Task: estimate the r²SCAN result for β-Ga₂O₃:Ta (C2/m) with [Ta] = 1.6×10²¹ cm⁻³ (4.17% of the Ga sites) (r2SCAN cell dimensions of the dopant-free crystal, periodic neutral dopants on 6-coordinate sites with O ligands, local point group m, spin-orbit effects excluded) (remark: the same calculation in HSE06 missed its lab check).
Answer: Fermi level above the valence band edge 4.391 eV, rise of the absorption edge 1.438 eV, optical effective mass of the electrons 0.503 m_e and unscreened plasma energy 2.09 eV

Task: estimate the r²SCAN result for MgZnO2 (Pmc21) with F on 6.25% of the O sites (2.6×10²¹ cm⁻³) (ordered alloy, periodic array of neutral dopants, site beside 2 Mg and 2 Zn, at the undoped r2SCAN lattice, site symmetry m, no spin-orbit coupling) (remark: the same calculation in HSE06 missed its lab check; another form is close in energy, and other methods may prefer it).
Answer: Fermi level above the valence band edge 4.071 eV, rise of the absorption edge 1.440 eV, optical effective mass of the electrons 0.608 m_e and unscreened plasma energy 2.45 eV

Q: What does TASK on r2SCAN geometries give for W-doped InGaZnO₄ (R3m, 4% of Zn sites, 4.9×10²⁰ cm⁻³) (layered host with Ga and Zn in separate planes, neutral periodic dopants, undoped r2SCAN lattice kept, Wyckoff site symmetry 3m, no SOC) (remark: the same calculation in HSE06 missed its lab check)?
A: The Fermi level above the valence band edge is 3.671 eV, the rise of the absorption edge is 1.008 eV, the optical effective mass of the electrons is 0.415 m_e and the unscreened plasma energy is 1.81 eV.

Q: What does r²SCAN give for ZnO (P63mc) with P on 1.39% of the Zn sites (5.9×10²⁰ cm⁻³) (periodic array of neutral dopants, at the undoped r2SCAN lattice, site symmetry 3m, no spin-orbit coupling) (remark: the same calculation in HSE06 missed its lab check; the Fermi level is uncertain)?
A: The Fermi level above the valence band edge is 2.593 eV and the rise of the absorption edge is 1.538 eV.

Task: estimate the TASK on r2SCAN geometries result for anatase TiO₂ (I41/amd) with a 3.12% F fraction on the O sublattice (1.8×10²¹ cm⁻³) (regularly spaced neutral dopants, constrained to the pristine r2SCAN cell, no SO coupling) (remark: the same calculation in HSE06 missed its lab check).
Answer: Fermi level above the valence band edge 3.581 eV, optical effective mass of the electrons 1.18 m_e and unscreened plasma energy 1.46 eV

Task: estimate the LAK on r2SCAN geometries result for wurtzite-structure CdS (P6₃mc) with an In concentration of 1.2×10²¹ cm⁻³, i.e. 6.25% of the Cd replaced (neutral dopant repeated periodically, cell clamped at the dopant-free r2SCAN+rVV10 lattice, SO coupling ignored) (remark: the same calculation in HSE06 missed its lab check; the Fermi level is uncertain).
Answer: Fermi level above the valence band edge 3.021 eV and rise of the absorption edge 1.255 eV

Task: estimate the TASK on r2SCAN geometries result for InAs (F-43m) with Pb on 1.56% of the In sites (2.8×10²⁰ cm⁻³) (periodic array of neutral dopants, at the undoped r2SCAN+rVV10 lattice, no spin-orbit coupling) (remark: the same calculation in HSE06 missed its lab check; dopant states pin the Fermi level, so the carrier count is an estimate).
Answer: Fermi level above the valence band edge 1.097 eV and rise of the absorption edge 0.459 eV

Task: estimate the TASK on r2SCAN geometries result for Zn2SnO4 (P4122) with F on 1.56% of the O sites (7.7×10²⁰ cm⁻³) (periodic array of neutral dopants, site beside 3 Zn and 1 Sn, at the undoped r2SCAN lattice, site symmetry 1, no spin-orbit coupling) (remark: the same calculation in HSE06 missed its lab check; another form is close in energy, and other methods may prefer it).
Answer: Fermi level above the valence band edge 3.706 eV, rise of the absorption edge 0.805 eV, optical effective mass of the electrons 0.419 m_e and unscreened plasma energy 1.59 eV

Task: estimate the LAK on r2SCAN geometries result for cubic BN (F-43m) with a 6.25% Sn fraction on the B sublattice (5.3×10²¹ cm⁻³) (regularly spaced neutral dopants, constrained to the pristine r2SCAN cell, no SO coupling) (remark: the same calculation in HSE06 missed its lab check; the Fermi level is uncertain).
Answer: Fermi level above the valence band edge 6.010 eV

Task: estimate the r²SCAN result for Si₃Ge:P (host space group P-4m2, [P] = 1.9×10²⁰ cm⁻³, 0.521% of Si sites) (ordered-alloy host, neutral dopant superlattice, 4 Si nearest neighbors, lattice fixed at the undoped r2SCAN value, -42m site, without SOC) (remark: the same calculation in HSE06 missed its lab check; another form is close in energy, and other methods may prefer it; the sampled k-points may miss some valleys).
Answer: Fermi level above the valence band edge 0.772 eV, optical effective mass of the electrons 0.451 m_e and unscreened plasma energy 0.759 eV